formula & space group & theory & density ρ [g cm⁻³] & energy relative to the most stable decomposition products [meV/atom] & cohesive energy [eV/atom] & DOS at E_F [per eV per atom] \\
\hline
Fe3RhSi4Sr2 & P-4m2 & DFT-r2SCAN & 5.26 & 96 & 4.59 & 0.46 \\